DFT results

[r2SCAN+rVV10] missing O atom near the interface of amorphous La2O3 with amorphous SiO2, 1.2 Å into the amorphous SiO2 from interface 1, total charge 0, reaction: Si-Si + a free H atom → Si• + H-Si, or a bridge of H (remark: one path at one site in one model; may include a change elsewhere in the stack; the start is hardly a minimum; not checked against measurements): E_init relative to the isolated neutral site and a free H atom = -0.18 eV
[HSE06 hybrid DFT] an O vacancy near the interface of SiO2 on the polar faces of 4H-SiC (model 4), 3.3 Å into the amorphous SiO2 from interface 1, the Si face, (0001), of 4H-SiC against SiO2, total charge 0, reaction: Si-Si + a free H atom → Si• + H-Si, or a bridge of H (remark: one path at one site in one model; may include a change elsewhere in the stack; the start is hardly a minimum; not checked against measurements): E_init relative to the isolated neutral site and a free H atom = 0.04 eV